Calculated properties

- (100)-oriented Mn3Os2Si surface (Immm): r2SCAN electron work function 4.65 eV
- Na3GeTeSe2 (P21/c): r²SCAN+rVV10 formation energy per atom -0.93 eV per atom
- RbSc3Ti2N6 (P-3m1): r2SCAN net magnetization 0.00 μ_B/atom
- Yb6Nb13C18 (R-3): r2SCAN compression modulus 232 GPa
- BaTa9Nb4Bi2 (P4/nmm), without spin polarization: r2SCAN calculated bandgap energy 0.00 eV
- Na3OCl (Pm-3m): r2SCAN net magnetization 0.00 μ_B/atom
- K2Sn2O3 (I213): evGW0 calculated bandgap energy 2.62 eV
- Ca2Fe2O5 (Pnma): r²SCAN+U net magnetization 0.00 μ_B/atom
- TiFeSb (F-43m): r2SCAN mean atomic volume 18.0 Å3/atom
- (100)-oriented MgPt surface (P4/mmm): r2SCAN electron work function 4.06 eV
- Zr3C2Sb2 (P-3m1): r2SCAN mass per unit volume 6.36 g/cm^3, decomposition energy ΔEd (compound minus competing phases) 42 meV/atom, energy of cohesion 6.15 eV per atom, N(EF) 0.18 per eV per atom
- (0001)-oriented CsSc3S4 surface (R-3m): r²SCAN+rVV10 electron work function 2.10 eV
- Pb2InTe2I (Immm): r²SCAN+rVV10 formation energy per atom -0.47 eV per atom
- SiHSeF (Pm): r²SCAN+rVV10 mean atomic volume 18.5 Å3/atom
- (10-10)-oriented BaPb3O4 surface (P-62c), against: GaAs: r²SCAN+rVV10 (remark: the crystal distorts in a learned potential) ionization potential (semilocal DFT) 4.64 eV, χ (semilocal DFT) 2.25 eV
- Ag2HgSiO4 (Fmm2): HSE06 mean atomic volume 14.6 Å3/atom
- Li2B3C3 (P63/mcm), face: (0 0 1): PBEsol area fraction of {001} facets in the Wulff shape 45 %
- KY2CuS4 (Cmcm): HSE06 calculated Eg^dir 2.08 eV
- Ta3Ga2N (P4132): r2SCAN mass per unit volume 13.60 g/cm^3, decomposition energy ΔEd (compound minus competing phases) 52 meV/atom, energy of cohesion 6.34 eV per atom, N(EF) 0.26 per eV per atom
- InGaTe2 (P2/m): r²SCAN+rVV10 formation energy per atom -0.41 eV per atom
- (112)-oriented Hf2Rh2SnTe surface (P-4m2): r2SCAN CH4 adsorption energy ΔE_ads in the molecular state from r2SCAN -0.31 eV
- Mg8FeGa8Al7O32 (C2): r2SCAN compression modulus 204 GPa
- Sc3Al (Pm-3m): r2SCAN mass per unit volume 3.07 g/cm^3, decomposition energy ΔEd (compound minus competing phases) 35 meV/atom, energy of cohesion 4.18 eV per atom, N(EF) 0.79 per eV per atom
- Nb4Co3NiSn4 (P-43m), H interstitial defect: r2SCAN change in total cell magnetisation on addition of one hydrogen atom 0.00 Bohr magnetons
- Ta4Co2C (Fd-3m), dilute Cu solute: r2SCAN solution energy of Cu 0.04 eV, ΔH_sol(Cu) at saturation 0.04 eV, Cu impurity relaxation volume Ω_rel 1.0 Å3, excess of the dissolution enthalpy at saturation over its element-referenced value 0.00 eV
- Zn2Ti3O8 (P63mc): r2SCAN self-trapped hole level depth 1.10 eV, self-trapping energy for holes 0.47 eV, depth of the small hole polaron state localised on oxygen 1.10 eV
- rock salt YTe (Fm-3m), without spin polarization: r2SCAN calculated bandgap energy 0.00 eV; vs expt.: YTe (Fm-3m): band gap = 0 eV (a metal, no gap)
- Ti2GeSi3 (C2221): r2SCAN compression modulus 141 GPa
- (11-1)-oriented TiAl2 surface (C2/m): PBEsol electron work function 4.48 eV
- La2ZnSiN4 (I-4), (110) surface: r2SCAN ionization potential 2.61 eV
- Ba4ZrAs4 (P42/nmc): r²SCAN+rVV10 mass per unit volume 4.93 g/cm^3, decomposition energy ΔEd (compound minus competing phases) 3 meV/atom, energy of cohesion 4.37 eV per atom
- WMo2GaSi5 (C2): r2SCAN mean atomic volume 13.6 Å3/atom